{"compound": "amorphous SiO2 with 4.1 OH per nm²", "system": "O atom (in a molecule with no bond to the surface; bonded to H and C; donating an H bond to O) of intact adsorbed acetic acid, coverage 0.69 per nm²", "method": "HSE06 ΔSCF on r2SCAN+rVV10 geometries", "remark": "its lab check passed, but had no case like this; one small patch, and a learned potential made the glass; the surface is metastable, as it has a lower form", "binding energy Eb of the oxygen 1s level with respect to the vacuum level of the surface without adsorbates (calibrated to one measured line) [eV]": 539.70, "O 1s chemical shift referenced to the substrate's own O 1s line [eV]": 1.53}